Computed values

Ru(CO) on Al/Ru-terminated RuAl(110) was studied in rev-vdW-DF2 (remark: this method missed its lab check; some starts fell apart, so it may be short-lived), where its formation energy w.r.t. Ru(s) + CH4(g) + H2O(g) + H2(g) equals 2.51 eV. Within DFT-r2SCAN, interstitial O atom in the vicinity of the a-La2O3/a-SiO2 interface (4.8 Å into the amorphous SiO2 from interface 2, bonded to 1 O + 1 Si at charge 0, bonded to 2 Si at charge -2, Fermi level at the VBM of amorphous La2O3, against O2 molecules) (remark: one site in one model; not checked against measurements) is found to have a ΔH_f (q = 0) of 1.40 eV and a ΔH_f (q = -1) of 2.27 eV. Within RPBE//rev-vdW-DF2, SiH3 on acac-precovered Ir(211) (1.6 acac/nm²) (1.82 nm² cell, acac: acetylacetonate) (remark: the same calculation in rev-vdW-DF2 missed its lab check on clean surfaces; a bond is so stretched that an adsorbate may be little more than its pieces; the layer rearranges into a higher form than its reference, and a lower one may exist; an adsorbed state may be short-lived; the layer has a lower arrangement that the search missed; the search may have missed a lower arrangement of the layer) is found to have a formation energy with SiH4(g) and H2(g) as reference states of -1.77 eV. a vacant O site near the amorphous Al2O3/monolayer MoS2 interface (2.8 Å deep in amorphous Al2O3 from interface 2, site coordinated to 3 Al, E_F = 0 measured from the VBM of 1L MoS2, molecular O2 reference) was studied in HSE06+D3(BJ) (remark: one site in one model; includes a wider rearrangement of the stack; not checked against measurements), where its ΔH_f (q = +1) equals 3.95 eV and its ΔH_f (q = 0) equals 6.43 eV. interstitial O near the interface of SiO2 with the ±c faces of 4H-SiC (0.3 Å into the 4H-SiC from interface 1, the Si face, (0001), of 4H-SiC against SiO2, bonded to 1 C + 1 Si at charge 0, bonded to 2 Si at charge -2, Fermi level at the VBM of 4H-SiC, against O2 molecules) was studied in DFT-HSE06 (remark: one site in one model; the defect moves or rebonds away from this site; its depth differs with its charge; not checked against measurements), where its ΔH_f (q = -2) equals 4.06 eV. COOH adsorbed on a Ru(0001) slab already carrying 1.3 chd per nm² (1.59 nm² cell, chd: 1,3-cyclohexadiene) was studied in RPBE//rev-vdW-DF2 (remark: the same calculation in rev-vdW-DF2 missed its lab check on clean surfaces; the search may have missed a lower arrangement of the layer), where its ΔE_f (vs. H2O(g), CH4(g), H2(g)) equals 2.01 eV. HCO on Cp-precovered Rh(211) (1.7 Cp/nm²) (cell cross-section 1.78 nm^2) was studied in rev-vdW-DF2 (remark: this method missed its lab check on clean surfaces; the search may have missed a lower arrangement of the layer), where its ΔE_f (vs. CH4(g), H2O(g), H2(g)) equals 0.99 eV. Within r2SCAN+rVV10//rev-vdW-DF2, H* on Mo(110) with 5.3 pre-adsorbed I* per nm² (cell cross-section 1.12 nm^2) (remark: the same calculation in rev-vdW-DF2 missed its lab check on clean surfaces) is found to have an energy of formation from H2(g) of -0.71 eV and a change in adsorption energy relative to the clean surface (positive = weaker binding) of 0.10 eV. NiHCl* on Al-terminated NiAl(100) was studied in optB88-vdW//rev-vdW-DF2 (remark: the same calculation in rev-vdW-DF2 missed its lab check), where its formation energy with respect to solid Ni and gas-phase HCl equals -3.03 eV. Cu(CH3N(CH2)CH2CH(CH3)O) adsorbed on Al/Cu-terminated θ-CuAl2(101) was studied in optB88-vdW//rev-vdW-DF2 (remark: the same calculation in rev-vdW-DF2 missed its lab check; the surface itself rearranges), where its formation energy E_f with respect to solid copper and gaseous CH4, NH3, H2O and H2 equals 2.87 eV. O interstitial near the m-HfO2(001)/a-SiO2 interface (interface 1, 5.5 Å deep in a-SiO2, charge +2 with 1 O neighbours, charge -2 with 2 Si neighbours, Fermi energy at the m-HfO2 valence-band top, O2-molecule reservoir) was studied in DFT-r2SCAN (remark: one site in one model; the defect moves or rebonds away from this site; not checked against measurements), where its ΔH_f (q = 0) equals 1.10 eV. an O vacancy near the interface of Al2O3 on In-terminated InAs(001) (3.2 Å into the amorphous Al2O3 from interface 2, the lower cation-terminated (001) face of InAs against Al2O3, at a site bonded to 3 Al, Fermi level at the VBM of InAs, against O2 molecules) was studied in DFT-r2SCAN (remark: one site in one model; a nearby site is lower; a lower state of another sort isn't counted; not checked against measurements), where its ΔH_f (q = 0) equals 6.47 eV.